DFT results

When rhombohedral YSc2Au4In in R-3m is calculated with DFT (r2SCAN), the real part of the dielectric function at 633 nm is -7.7 and the dielectric loss factor ε″ at 633 nm wavelength is 18.

When orthorhombic SrMg5In2 in Immm is calculated with DFT (r2SCAN), the bulk modulus is 37 GPa.

We ran r2SCAN+U on Mn2VSbO6 in P21/c and found that its K/μ is 2.24, its longitudinal speed of sound is 7.18 km s⁻¹, its shear sound velocity is 3.80 km s⁻¹, its Debye velocity is 4.25 km s⁻¹, its Debye temp. is 572 K and its κ_min is 1.7 W/(m·K).

We ran DFT (r2SCAN) on orthorhombic Mg3PtIn in Pmmn and found that its number of electrons in occupied 5d states per Pt atom is 9.4, its Pt 5d-band center vs. EF (occupied states) is -3.57 eV, its number of electrons in occupied 5s states per In atom is 1.5, its In 5s-band center vs. EF (occupied states) is -6.08 eV, its number of electrons in occupied 5p states per In atom is 3.3 and its In 5p-band center vs. EF (occupied states) is -2.57 eV.